Calculated properties

CrS₃Si (space group R-3, No. 148) by r2SCAN+rVV10 (remark: not the ground state) → net magnetic moment μ 0.60 μ_B/atom